film of bcc Na(110) on orthorhombic TaVO5(100); r2SCAN+rVV10; shortest interatomic distance across the interface: 2.19 Å; interfacial dipole shift: -3.06 eV